Formula & Case & Method & Remark & in-plane stress along the 7.28 Å cell edge in the bulk crystal at the same strain (tensile positive) [GPa] & Bulk in-plane stress normal to the 7.28 Å cell axis at the film's strain (negative if compressive) [GPa] & Magnitude of the in-plane shear stress along the 7.28 Å cell edge in the bulk crystal at the same strain [GPa] & σ_surf along the 7.28 Å cell vector (tension-positive convention) [N/m] & in-plane surface stress normal to the 7.28 Å lattice vector (positive = tensile) [N/m] & Magnitude of the surface shear stress along the 7.28 Å cell edge [N/m] \\
\hline
a free-standing (111) film of 5 cation layers cut from polar orthorhombic (Pca21) ZrO2 & polar axis c, at +1.5% biaxial strain, with 1 × (OH⁻ added on the positive face and H⁺ added on the negative face) per 47 Å² cell & r²SCAN+rVV10 & not checked against measurements & 4.81 & 5.09 & 0.48 & 5.02 & 2.56 & 0.01 \\